First-principles data

In2GaP3 (11-20) surface [P3m1], 6.1 Å slab
functional: GGA-PBEsol
surface formation energy: 0.7 J/m²

MoP2 [C2/m], (100) surface, 7.4 Å film
functional: LDA
remark: doubtful: it includes the strain energy of another functional's geometry
surface formation energy: 1.8 J/m²

rutile germanium dioxide (101) surface [P42/mnm], 7.2 Å slab
functional: LDA
surface formation energy: 2.0 J/m²

In2GaSbAs2 [P3m1], (11-20) surface, 6.6 Å film
functional: PBE+D3(BJ)
remark: doubtful: it includes the strain energy of another functional's geometry
surface formation energy: 0.7 J/m²

Al3PAs2 [P3m1], (11-20) surface, 6.0 Å film
functional: PET-OMat-S (machine-learned potential)
surface formation energy: 0.8 J/m²

AuInSn (001) surface [C2/m], 17.4 Å slab
functional: GGA-PBE
surface formation energy: 0.3 J/m²

PtNiGeSi (100) surface [Pmn21], 7.1 Å slab
functional: GGA-PBE
surface formation energy: 1.4 J/m²

LiCoAs [P4/nmm], (001) surface, 12.1 Å film
functional: GGA-PBEsol
surface formation energy: 0.4 J/m²

TiRuO4 (010) surface [Cmmm], 13.2 Å slab
functional: MACE-MPA-0 (machine-learned potential)
surface formation energy: 0.4 J/m²

zinc-blende mercury sulfide (110) surface, 12.5 Å slab
functional: r²SCAN
surface formation energy: 0.2 J/m²

CdHgTe2 (11-20) surface [P3m1], 6.9 Å slab
functional: GGA-PBEsol
surface formation energy: 0.2 J/m²

β-cristobalite silica (110) surface [I-42d], 12.5 Å slab
functional: PET-OMAD-S (machine-learned potential)
surface formation energy: 2.0 J/m²
observed: SiO2 (phase not stated): mean surface energy 0.307 J/m² (silica)

ZrSiO4 (zirconium silicate) [I41/amd], (110)-oriented surface, 9.4 Å slab
functional: GGA-PBE
surface formation energy: 1.1 J/m²

BaSi (barium monosilicide) [Cmcm], (001)-oriented surface, 10.4 Å slab
functional: SCAN
remark: doubtful: it includes the strain energy of another functional's geometry
surface formation energy: 0.6 J/m²

anosovite-type tantalum(V) nitride (001) surface, 5.2 Å slab
functional: PET-OMat-S (machine-learned potential)
surface formation energy: 1.8 J/m²

GaAl3As4 [R3m], (11-20) surface, 6.0 Å film
functional: PBE+D3
remark: doubtful: it includes the strain energy of another functional's geometry
surface formation energy: 0.9 J/m²

WZ indium phosphide (10-10) surface, 10.8 Å slab
functional: r²SCAN+SOC
remark: doubtful: it includes the strain energy of another functional's geometry
surface formation energy: 0.6 J/m²
observed: InP (F-43m): surface energy 0.86 J/m² (single crystal, (110) face, indentation bend fracture)

HfZrO4 (HZO) [Pc], (010)-oriented surface, 5.1 Å slab
functional: GGA-PBEsol
remark: doubtful: it includes the strain energy of another functional's geometry
surface formation energy: 1.7 J/m²

B6N3AsP2 (10-10) surface [P31m], 4.3 Å slab
functional: GGA-PBE
remark: doubtful: it includes the strain energy of another functional's geometry
surface formation energy: 0.2 J/m²

WMoSi4 (100) surface [Cmmm], 9.0 Å slab
functional: rSCAN
remark: doubtful: it includes the strain energy of another functional's geometry
surface formation energy: 2.3 J/m²

fcc palladium (001) surface, 15.5 Å slab
functional: GGA-PBE
remark: doubtful: it includes the strain energy of another functional's geometry
surface formation energy: 1.5 J/m²
observed: Pd (fcc, Fm-3m): mean surface energy 2.1 J/m²

HgZnS2 (10-10) surface [P63mc], 10.2 Å slab
functional: PET-OMat-S (machine-learned potential)
surface formation energy: 0.3 J/m²

Pb5S4Te [C2/m], (110) surface, 8.2 Å film
functional: LDA
remark: doubtful: it includes the strain energy of another functional's geometry
surface formation energy: 0.5 J/m²

β-gallium nitride (110) surface, 8.0 Å slab
functional: r²SCAN
surface formation energy: 2.0 J/m²